Computed values

SevenNet-l3i5 (machine-learned potential) predicts that the (001) facet of SiGe (C2/m) (H-terminated 6.7 Å slab) has a surface energy relative to the bulk and H2 molecules of 0.479 J/m².
DFT-LDA gives the (10-10) facet of hexagonal-diamond germanium (H-terminated 3.5 Å slab) a surface energy relative to the bulk and H2 molecules of 0.133 J/m².
PET-OMat-S (machine-learned potential) predicts that the (111) facet of diamond cubic silicon (Fd-3m) (H-terminated 12.6 Å slab) has a surface energy relative to the bulk and H2 molecules of 0.063 J/m².
r²SCAN predicts that the (10-10) facet of 2H-silicon carbide (H-terminated 13.4 Å slab) (remark: doubtful: it includes the strain energy of another functional's geometry) has a surface energy relative to the bulk and H2 molecules of 0.000 J/m².